La4IrPt [C2/m, #12] was studied in r²SCAN (remark: metallic, and in good metals electrons carry most of the heat), where its bulk over shear modulus equals 3.18, its longitudinal sound speed equals 2.58 km/s, its transverse sound speed equals 1.21 km/s, its mean sound speed equals 1.37 km/s, its Debye temperature equals 128 K and its minimum lattice thermal conductivity equals 0.28 W/(m K).

Tl8Se3Br2 [C2/m, #12] was studied in r2SCAN+rVV10, where its energy above hull equals 76 meV/atom, its cohesive energy equals 2.82 eV/atom, its density equals 7.75 g/cm³ and its formation energy with spin-orbit coupling equals -0.457 eV/atom.

MgTiPd2 [P4/mmm, #123] was studied in r²SCAN, where its shear modulus equals 28.8 GPa, its Young's modulus equals 79.3 GPa, its Poisson ratio equals 0.38, its density equals 7.39 g/cm³, its hydrostatic bulk modulus equals 107 GPa and its universal anisotropy index equals 5.2.

Within r²SCAN, Ba3Pd8Au [R3m, #160] is found to have a mean Bader basin volume (Ba) of 22.5 Å³, a mean Bader basin volume (Pd) of 19.5 Å³ and a mean Bader basin volume (Au) of 23.6 Å³.

K2CaNpSe4 [P2/m, #10] was studied in r2SCAN+rVV10, where its magnetisation equals 0.15 T.

Er2Rh3Ge [R-3m, #166] was studied in r²SCAN, where its electrons per atom (filled shells, Er 5d) equals 2.0, its band centre from the Fermi level (filled shells, Er 5d) equals -2.74 eV, its electrons per atom (filled shells, Rh 4d) equals 8.4, its band centre from the Fermi level (filled shells, Rh 4d) equals -2.64 eV, its electrons per atom (filled shells, Ge 4s) equals 1.3 and its band centre from the Fermi level (filled shells, Ge 4s) equals -9.77 eV.

Within r²SCAN, Ti2WSi6 [C222, #21] is found to have a colour CIELAB (L*) of 75, a colour CIELAB (a*) of -4, a colour CIELAB (b*) of -1 and a colour CIELAB (C*) of 4.

Within HSE, YFeF6 [C2/m] is found to have a calculated band gap of 5.27 eV.

Li4CrTi3S8 [Cm, #8] was studied in r²SCAN, where its volume equals 16.1 Å³ per atom.

Within r²SCAN, SrMg3Rh2 [P6/mmm, #191] is found to have an electrons per atom (filled shells, Rh 4d) of 9.0 and a band centre from the Fermi level (filled shells, Rh 4d) of -1.77 eV.

K2CeScTe4 [P2/m, #10] was studied in r2SCAN+rVV10, where its volume equals 34.9 Å³ per atom.

Within r²SCAN, CaLa3N4 [Pm-3m, #221] is found to have a net magnetic moment of 0.12 μB per atom.